Simulation summary

MoTeS on Mo0.75W0.25S2 | r2SCAN+rVV10 | binding energy 17.89 meV/Å² | spacing 3.353 Å | interface dipole 0.058 eV